DFT results

At the DFT-r2SCAN level, HfO8Ru2V in P-4m2 shows a density ρ of 6.370 g/cc, a nearest-neighbor distance averaged over all atoms of 1.947 Å, an a of 3.820 Å, a lattice constant c of 9.995 Å and an average distance from the Ru site to its 6 nearest neighbors of 1.994 Å.